Computed values

When Mg2Pd9Pb (space group I4mm, no. 107) is calculated with r2SCAN, the width of the photon-energy range with indefinite permittivity is 0.00 eV, the chroma C* is 3, the CIE 1976 lightness (L*) is 82, the a* (CIE 1976 L*a*b*) is 2, the yellowness (b*) is 3 and the minimum plasma frequency over polarization directions is 3.06 eV.
We ran r2SCAN on CoSbTe (space group Pmn21) and found that its width of the photon-energy range with indefinite permittivity is 0.07 eV, its chroma C* is 1, its CIE 1976 lightness (L*) is 77, its a* (CIE 1976 L*a*b*) is 0.00, its yellowness (b*) is -1 and its minimum plasma frequency over polarization directions is 1.44 eV.
We ran r2SCAN+rVV10 on Y2CI (space group P6_3/mmc, no. 194) and found that its width of the photon-energy range with indefinite permittivity is 0.29 eV, its chroma C* is 5, its CIE 1976 lightness (L*) is 61, its a* (CIE 1976 L*a*b*) is -5, its yellowness (b*) is 1 and its minimum plasma frequency over polarization directions is 1.54 eV.
We ran r2SCAN+rVV10 on InSb2Te (space group R-3m, no. 166) and found that its width of the photon-energy range with indefinite permittivity is 0.00 eV, its chroma C* is 2, its CIE 1976 lightness (L*) is 96, its a* (CIE 1976 L*a*b*) is 0.00, its yellowness (b*) is 2 and its minimum plasma frequency over polarization directions is 8.28 eV.
When Lu4NH4 (space group P-3m1, no. 164) is calculated with r2SCAN+rVV10, the width of the photon-energy range with indefinite permittivity is 0.16 eV, the chroma C* is 12, the CIE 1976 lightness (L*) is 60, the a* (CIE 1976 L*a*b*) is 8, the yellowness (b*) is 8 and the minimum plasma frequency over polarization directions is 0.78 eV.